Simulation summary

According to r2SCAN, an O atom (bonded to 1 In, 1 Ga and 1 Zn; 2.80 Å from the defect) at an O vacancy holding one H (charge -1; as H on metal; the missing O was bonded to 2 Ga and 2 Zn; nearest metals Ga at 1.8 Å, Zn at 2.5 Å, Ga at 2.9 Å, In at 3.3 Å and Zn at 3.5 Å) in low-density a-InGaZnO4 model with ρ = 5.24 g·cm⁻³ (remark: such values missed their lab check; a learned potential made the glass; it may ionize in a larger cell; metals trap two of the electrons, and in HSE06 such forms are almost never as stable as charge +1; includes a lasting rearrangement of the glass) has a quadrupole coupling C_Q of ¹⁷O of -5.20 MHz and a field-gradient asymmetry η of 0.88.